According to MACE-MPA-0 (machine-learned potential), CoHfNi3Si4Zr (P2) has an enthalpy of formation of -0.79 eV atom⁻¹.

According to PBE, brownmillerite Sr2In2O5 (Ima2) has an enthalpy of formation of -2.11 eV atom⁻¹.

At the PBEsol level, Pb5S4Se (R-3m) shows an enthalpy of formation of -0.56 eV atom⁻¹.

At the PBE level, ClCu2I (Pmc21) shows an enthalpy of formation of -0.30 eV atom⁻¹.

At the PET-OMAD-S (machine-learned potential) level, MoSe7TeW3 (Pm) (remark: doubtful: it includes the strain energy of another functional's geometry) shows an enthalpy of formation of -0.46 eV atom⁻¹.

At the optB88-vdW level, an isolated sheet of SnTe4Zr (P2/m) (1L) (remark: doubtful: it includes the strain energy of another functional's geometry) shows an enthalpy of formation of -0.34 eV atom⁻¹.

At the LDA level, LiNaO6Ta2 (R3) (remark: doubtful: it includes the strain energy of another functional's geometry) shows an enthalpy of formation of -2.97 eV atom⁻¹.

At the PBE+D3(BJ) level, Hf4S10Zr (C2/m) shows an enthalpy of formation of -1.70 eV atom⁻¹.

According to PBEsol, Al3GaN6Y2 (P1) has an enthalpy of formation of -1.38 eV atom⁻¹.

At the PET-MAD-S 1.6 (machine-learned potential) level, a sheet of WMoTe4 (Pm) (1 layer) (remark: doubtful: it includes the strain energy of another functional's geometry) shows an enthalpy of formation of -0.18 eV atom⁻¹.

According to PBE, In4GaP3Sb2 (R3m) (remark: doubtful: it includes the strain energy of another functional's geometry) has an enthalpy of formation of -0.11 eV atom⁻¹.

At the PBEsol level, CoNiSi2 (P21) shows an enthalpy of formation of -0.63 eV atom⁻¹.

According to PET-OMAD-S (machine-learned potential), Al2Ga2N6ScY (Pmm2) has an enthalpy of formation of -1.05 eV atom⁻¹.

At the r2SCAN level, Ag2NiSn (Pmn21) (remark: doubtful: it includes the strain energy of another functional's geometry) shows an enthalpy of formation of 0.10 eV atom⁻¹.

According to PBE, Nb2Si6Ta (C222) has an enthalpy of formation of -0.53 eV atom⁻¹.

According to MACE-MPA-0 (machine-learned potential), C6Ge2PbSi3 (P31m) has an enthalpy of formation of 0.32 eV atom⁻¹.